DFT results

r2SCAN meta-GGA predicts that N at the Σ11 (332)[1-10] symmetric tilt grain boundary in fcc Cu (most stable site, one solute atom per 1.20 nm²) has a shortest N-Cu distance from the solute of 2.05 Å, a Bader partial charge of the N impurity atom of -1.22 e and a site volume of the N solute from Voronoi tessellation of 8.1 Å3.
r2SCAN meta-GGA gives N at the Cu(111)/Ta2N(0001) coincidence interface (trigonal Ta2N, Ta-terminated) (most stable site, solute coverage 1 atom per 0.72 nm², 13:9 coincidence cell, 13.9° rotation, Ta2N strained -1.2% and -1.2%) (remark: an idealized interface, with no sites tried inside the Ta2N) a shortest N-Cu distance from the solute of 1.97 Å, a shortest N-Ta distance from the solute of 2.07 Å, a smallest N-N spacing around the solute, measured from the solute atom of 2.56 Å, a Bader partial charge of the N impurity atom of -1.51 e and a site volume of the N solute from Voronoi tessellation of 9.1 Å3.